Computed values

At the vdW-DF-cx level, a nickel substitutional on chromium (Ni_Cr) in W₂MoCrN₄ (P-3m1) (1 in every 4 substituted) shows a density of states within about 0.4 eV of the Fermi energy of 0.484 states/eV per atom, a spin polarization near the Fermi level of 7.71 %, a net spin magnetic moment per cell of 5.333 Bohr magnetons and a max. atomic spin moment m_s of 1.489 Bohr magnetons.